Simulation summary

Q: What does DFT-r2SCAN give for ZrPd₂Au (space group I4/mmm)?
A: The cell parameter a is 4.062 Å, the unit-cell edge length c is 8.103 Å, the density is 12.45 g/cm³ and the mean distance to the closest neighbouring atom is 2.869 Å.

Q: What does DFT-PBEsol give for InGaN₂ (space group R3m)?
A: The cell volume per atom is 13.4 Å3/atom.

Task: estimate the DFT (LDA) result for CdZn₃STe₃ (space group R3m).
Answer: bulk elastic modulus 57 GPa

Q: What does DFT-r2SCAN give for Sr₂ZnO₂Br₂ (space group C2/m)?
A: The density is 4.669 g/cm³, the mean distance to the closest neighbouring atom is 2.365 Å, the cell parameter a is 11.49 Å, the b-axis lattice constant is 4.016 Å, the unit-cell edge length c is 7.864 Å and the β (conventional cell) is 122.1 °.